Neutral Cl on the S site (Cl_{S}) in K2SCl6 (Fm-3m, No. 225) (36-atom simulation cell) was studied in LDA (remark: doubtful: the moment doesn't fit the electron count, so bands are partly filled on this k-mesh), where its net spin moment of the cell equals 0.750 μB and its largest spin moment on one atom equals 0.275 μB.

A neutral vacant S site (Va_{S}) (site 3 of 3) in WMoS3Te (R3m, No. 160) (24-atom simulation cell) was studied in rev-vdW-DF2, where its net spin moment of the cell equals 0.017 μB and its largest spin moment on one atom equals 0.004 μB.

Within MS-B86bl, Ag-site Cd (Cd_{Ag}) in AuAgF5 (C2/c, No. 15) (1 out of 4) is found to have a net spin moment of the cell of 1 μB and a largest spin moment on one atom of 0.487 μB.

Co substituting for Tl in NaLa2TlTe4 (P2/m) (1 in 4) was studied in vdW-DF-cx, where its net spin moment of the cell equals 2 μB and its largest spin moment on one atom equals 1.770 μB.